Simulation summary

Task: estimate the PBEsol result for Co (Fm-3m) (in shear on (111) along [11-2], other stresses relaxed).
Answer: relative change in shear-plane spacing at 1.4% shear strain 0.0 %, relative change in shear-plane spacing at 3.5% shear strain 0.1 % and relative change in shear-plane spacing at 7% shear strain 0.2 %